GGA-PBEsol run on Ta2AsP (1 0 0) (Imm2), slab thickness = 6.7 Å finished: surface energy = 2.7 J/m2
PET-OMAD-S (machine-learned potential) run on FeSi-type AuBe (0 0 1), slab thickness = 7.0 Å finished: surface energy = 1.3 J/m2
RPBE run on GaAlNP (11-20) (P3m1), slab thickness = 5.3 Å (remark: doubtful: it includes the strain energy of another functional's geometry) finished: surface energy = 0.6 J/m2
GGA-PBE run on CoNiGeSi (0 1 0) (Pmc21), slab thickness = 5.9 Å finished: surface energy = 1.9 J/m2
r²SCAN run on δ-TiH2 (1 1 1), slab thickness = 23.0 Å (remark: doubtful: it includes the strain energy of another functional's geometry) finished: surface energy = 1.4 J/m2
rev-vdW-DF2 run on rock-salt ZrN (0 0 1), slab thickness = 6.8 Å (remark: doubtful: it includes the strain energy of another functional's geometry) finished: surface energy = 1.7 J/m2
PBEsol+D3(BJ) run on BaSeS (0 1 0) (Cc), slab thickness = 9.8 Å (remark: doubtful: it includes the strain energy of another functional's geometry) finished: surface energy = 0.7 J/m2
PET-OMAD-S (machine-learned potential) run on InAl2GaAs3Sb (0 1 0) (Cm), slab thickness = 8.3 Å finished: surface energy = 0.6 J/m2
r2SCAN+rVV10 run on Ga2Al3P4As (11-20) (R3m), slab thickness = 3.9 Å (remark: doubtful: it includes the strain energy of another functional's geometry) finished: surface energy = 0.9 J/m2
GGA-PBE run on AuInSn (C2/m), (001) surface, 5.8 Å film finished: surface energy = 0.3 J/m2
PET-MAD-S 1.6 (machine-learned potential) run on TiTaAl4 (0 1 0) (Amm2), slab thickness = 7.7 Å finished: surface energy = 2.0 J/m2
PET-OMat-S (machine-learned potential) run on Ga2PAs (11-20) (R3m), slab thickness = 7.8 Å finished: surface energy = 0.6 J/m2
GGA-PBE run on Mg3SeTe2 (10-10) (P63mc), slab thickness = 3.9 Å finished: surface energy = 0.3 J/m2
vdW-DF-cx run on Ag2S (0 1 0) (Cmcm), slab thickness = 13.9 Å (remark: doubtful: it includes the strain energy of another functional's geometry) finished: surface energy = 0.4 J/m2
MACE-MPA-0+D3(BJ) (machine-learned potential) run on TiSiO4 (0 1 0) (Cmmm), slab thickness = 6.4 Å finished: surface energy = 1.0 J/m2
PET-OMAD-S (machine-learned potential) run on HgS (P63mc), (10-10) surface, 3.7 Å film finished: surface energy = 0.2 J/m2
PET-MAD-S 1.6 (machine-learned potential) run on PdPtTe2 (R3m), (11-20) surface, 8.0 Å film finished: surface energy = 0.7 J/m2
MACE-MPA-0 (machine-learned potential) run on YTe (P63/mmc), (11-20) surface, 6.4 Å film finished: surface energy = 0.7 J/m2
PBE+rVV10L run on HfZrO4 (Pc), (010) surface, 5.0 Å film (remark: doubtful: it includes the strain energy of another functional's geometry) finished: surface energy = 1.8 J/m2
optB88-vdW run on Ag2Cd (0 0 1) (Immm), slab thickness = 18.0 Å (remark: doubtful: it includes the strain energy of another functional's geometry) finished: surface energy = 1.0 J/m2
GGA-PBEsol run on ZrNb (0 0 1) (P21/m), slab thickness = 17.0 Å finished: surface energy = 1.8 J/m2
Stillinger-Weber (force field) run on CdZnSeTe (11-20) (R3m), slab thickness = 8.6 Å finished: surface energy = 0.7 J/m2
GGA-PBE run on wurtzite AlN (P63mc), (11-20) surface, 4.7 Å film finished: surface energy = 2.3 J/m2
GGA-PBE run on MgZnSe2 (10-10) (P63mc), slab thickness = 7.2 Å finished: surface energy = 0.4 J/m2